DFT results

compound & space group & case & functional & result \\
\hline
CdZn3S3Se & Pmm2 & - & r2SCAN+D3(BJ) & hole mass (harmonic mean over directions) 0.373 m_e \\
BaCoIn3 & Pm-3m & on the lattice of BaRuIn3 & r²SCAN & theoretical band gap 0.00 eV \\